DFT results

compound, symmetry, functional, result
Ti3TaGe2, "P-3m1, no. 164", r2SCAN+SOC, density of states within about 0.2 eV of the Fermi energy 0.569 states/eV per atom
Zn4TeSe3, Pm-3m, AM05, density of states within about 0.2 eV of the Fermi energy 0.375 states/eV per atom
LaCuSi, "P-6m2, no. 187", revTPSS, density of states within about 0.2 eV of the Fermi energy 0.749 states/eV per atom; avg. Fermi velocity v_F 2.789 10⁵ m/s
Ag5Zn, "Pmmm, no. 47", DFT (LDA), density of states within about 0.2 eV of the Fermi energy 0.229 states/eV per atom